Simulation summary

When VAl2O5 [Cmcm] is calculated with r2SCAN meta-GGA, the magnetic moment per atom is 0.12 μ_B/atom.
When the (110) surface of MoCo2Al [Fm-3m] (4.1 Å film) is calculated with PBEsol+SOC, the magnetic moment per atom is 0.16 μ_B/atom.
When a (110) film of MoMnAs (about 8 Å thick (on the ordered crystal's own axes)) is calculated with EV93, the magnetic moment per atom is 0.23 μ_B/atom.
When inverse Heusler AlFeMn2 [F-43m] is calculated with HISS, the magnetic moment per atom is 2.47 μ_B/atom.